DFT results

When Al3 Au4 Sn1 Sr2 (#115) is calculated with DFT (r2SCAN), the Sn 5p electron count per atom (filled states) is 3.1 and the DOS-weighted average of E − EF over occupied Sn 5p states is -3.30 eV.
We ran DFT (r2SCAN) on Ga2 Ta8 V1 (#12) and found that its optical reflectivity R at 450 nm is 51 %, its optical reflectivity R at 550 nm is 55 %, its optical reflectivity R at 633 nm is 58 % and its optical reflectivity R at 650 nm is 58 %.
When Cl6 Cs1 Pb1 Pu1 (#5) is calculated with r²SCAN+U, the Cs 5p electron count per atom (filled states) is 6.0, the normalized first moment of the occupied Cs 5p projected density of states about the VBM is -7.43 eV, the Pb 6s electron count per atom (filled states) is 2.0, the normalized first moment of the occupied Pb 6s projected density of states about the VBM is -6.65 eV, the Pb 6p electron count per atom (filled states) is 1.2 and the Pu 6d electron count per atom (filled states) is 1.7.
When Br2 K5 O4 Sb1 (#38) is calculated with r²SCAN+rVV10, the effective electron mass in the b direction is 0.54 mₑ, the me* along c is 0.58 mₑ and the electron effective mass along a is 0.64 mₑ.
When Cl6 Co1 Cs1 La1 (#5) is calculated with r²SCAN+U+rVV10 shifted to the HSE06 gap, the refractive index nc at 589 nm is 1.66, the refractive index along the a axis at 589 nm is 1.69 and the refractive index for 589 nm light polarised parallel to the b-axis is 1.69.
We ran DFT (r2SCAN) on Ni1 Pt5 Sc6 (#65) and found that its bare Drude plasma energy is 6.26 eV, its minimum principal-axis bare plasma energy ħω_p,min is 6.18 eV, its lowest plasmon energy ħω_pl is 12.31 eV, its −ε1/ε2 at 633 nm is 0.74, its total solar absorptance of an opaque surface is 36 % and its luminous transmittance T_lum for a 10 nm thin film is 52 %.
We ran r²SCAN+rVV10 on CsAgIn2Cl8 (R-3) and found that its average Cs Bader charge is 0.89 e, its average Ag Bader charge is 0.65 e, its average In Bader charge is 1.66 e and its average Cl Bader charge is -0.61 e.
We ran DFT (r2SCAN) on RbAcMo2O8 (P4/nnc) and found that its nearest-neighbour bond length d(Mo–O) is 1.77 Å, its nearest-neighbour bond length d(Ac–O) is 2.59 Å and its nearest-neighbour bond length d(Rb–O) is 3.08 Å.